DFT results

At the HSE06 level, Zr2PdN (R-3m) shows a density of states within about 0.2 eV of the Fermi level of 0.524 states/eV per atom and a mean Fermi velocity of 4.034 10⁵ m/s. According to PET-OMat-S (machine-learned potential), Ca4SSe3 (Cmmm) has an energy of formation of -2.05 eV per atom. According to SCAN, NbPt3 (Pm-3m) (on the lattice of NbRh3) has a density of states within about 0.2 eV of the Fermi level of 1.127 states/eV per atom and a mean Fermi velocity of 2.865 10⁵ m/s. According to r2SCAN, AlAsCaO (P6_3mc) has a lattice constant a of 3.900 Å, a lattice constant c of 11.30 Å, a density of 3.524 g/cm³ and a mean distance to the nearest neighbour of 2.078 Å. At the r2SCAN level, AsMg2PSb2Si2 (C2) (remark: doubtful) shows a static permittivity of 11.9. At the PBEsol level, CN2Nb2Ti (I4/mmm) shows an energy of formation of -1.22 eV per atom. At the MS2 level, BaF6Ta2 (P-31m) (remark: doubtful: it includes the strain energy of another functional's geometry) shows an energy of formation of -2.52 eV per atom. According to PET-OMAD-S (machine-learned potential), hcp Sr (P63/mmc) has an elastic Debye temperature of 132.2 K. As measured, Sr (phase not stated) has a Debye temperature of 147 K (limit as T approaches 0 K).